First-principles data

a-InGaZnO4 (cooling rate 270 K/ps), O atom (bonded to 2 In and 2 Zn at 1.90 to 2.28 Å) (the lower in coupling of 2 such), sample 6, generated by quenching, no defect introduced by r2SCAN with semicore states (remark: such values missed their lab check; a learned potential made the glass) → electric quadrupole coupling constant C_Q of the O-17 nucleus -3.83 MHz